r2SCAN meta-GGA run on Pb6S2Se3Te in P-3m1, In_Pb center (site 1 of 3), 1 out of 24 finished: lattice parameter a = 4.361 Å, lattice parameter c = 21.26 Å
HSE06 hybrid DFT run on CsH5P2O8 in P-1 finished: lattice parameter a = 6.923 Å, b lattice parameter = 7.858 Å
GGA-PBEsol run on NaFeP in P4/nmm finished: lattice parameter a = 3.751 Å, lattice parameter c = 6.699 Å, density ρ = 3.869 g cm⁻³, average nearest-neighbor distance = 2.434 Å, shortest interatomic distance d_min = 2.192 Å
r2SCAN meta-GGA run on HfMoCN in P31m, W_Mo center (3-fold site), 1 out of 9 finished: lattice parameter a = 5.290 Å, lattice parameter c = 5.912 Å, mean distance between the dopant and its 3 nearest neighbours = 1.979 Å, ΔV/V (per-atom volumes) = 0.110 %
GGA-PBEsol run on Mn4Co5Ga in P4/mmm finished: lattice parameter a = 2.821 Å, lattice parameter c = 14.02 Å
r2SCAN+D3(BJ) run on HfZr2TiS8 in P3m1, In_Ti center, 1 out of 4 finished: lattice parameter a = 3.630 Å, lattice parameter c = 22.95 Å, mean distance between the dopant and its 6 nearest neighbours = 2.599 Å, ΔV/V (per-atom volumes) = 0.293 %
r2SCAN meta-GGA run on Ir2Rh3Pt2 in P-1 finished: lattice parameter a = 3.848 Å, b lattice parameter = 4.723 Å, lattice parameter c = 6.087 Å, density ρ = 17.99 g cm⁻³, average nearest-neighbor distance = 2.693 Å, average distance from Pt to its 12 nearest neighbors = 2.727 Å
r2SCAN meta-GGA run on chalcopyrite CdGeAs2 in I-42d, Mg_Ge center, with 25% magnesium finished: lattice parameter a = 5.965 Å, lattice parameter c = 11.59 Å, mean distance between the dopant and its 4 nearest neighbours = 2.575 Å, ΔV/V (per-atom volumes) = 2.064 %
HSE06 hybrid DFT run on α-Zn3V2O8, Co_Zn center (site 1 of 2), 1 out of 6 finished: lattice parameter a = 6.072 Å, b lattice parameter = 11.53 Å, lattice parameter c = 8.292 Å, mean distance between the dopant and its 6 nearest neighbours = 2.107 Å, ΔV/V (per-atom volumes) = -0.193 %
r2SCAN meta-GGA run on Sr2Ag2In in P4/mbm finished: lattice parameter a = 8.185 Å, lattice parameter c = 4.302 Å, density ρ = 5.828 g cm⁻³, average nearest-neighbor distance = 3.023 Å, shortest interatomic distance d_min = 2.785 Å
r2SCAN meta-GGA run on Co2HfSi2 in I4/mmm, Li_Hf center, 1 out of 5 finished: lattice parameter a = 3.707 Å, lattice parameter c = 9.533 Å, mean distance between the dopant and its 16 nearest neighbours = 2.945 Å, ΔV/V (per-atom volumes) = 0.268 %
r2SCAN meta-GGA run on Hf4AuC2S in P-6m2 finished: lattice parameter a = 3.333 Å, lattice parameter c = 13.00 Å